Compound, Symmetry, System, Method, Remark, Quadrupole coupling eQVzz/h of ⁴⁵Sc [MHz], Field-gradient asymmetry η
polar orthorhombic hafnium(IV) oxide, "Pca2₁, #29", "carbon substitutional on oxygen next to a scandium substitutional on hafnium, charge 0, spin 1/2, on the O site with 3 Hf at a mean 2.10 Å, about C1 symmetry, nucleus: Sc with 6 O at 2.05 to 2.31 Å and 1 C at 2.21 Å, part of the defect, 2.21 Å from the atom with the most spin", HSE06, not checked against measurements; this charge is never the stable one; the electron may be partly the host's own, 24.2, 0.77